Compound & Symmetry & Case & Functional & Remark & Result \\
\hline
Y$_2$HfO$_5$ & Cmcm & - & PBEsol & - & volume 15.2 Å³/atom \\
Y$_5$PtTe$_4$ & I4/mmm & - & PET-OMat-S (machine-learned potential) & - & bulk modulus 59 GPa \\
(001) CaCo$_4$Sn$_6$ surface & I$\bar{4}$2m & 9.3 Å thick layer & HSE06 & doubtful: it includes the strain energy of another functional's geometry & surface energy 1.21 J/m2 \\
Sc$_4$PdAu$_2$Ga & R$\bar{3}$m & neutral Pd-on-Au antisite, 32-atom supercell, referenced to the pure elements & r2SCAN & - & defect formation energy -0.19 eV \\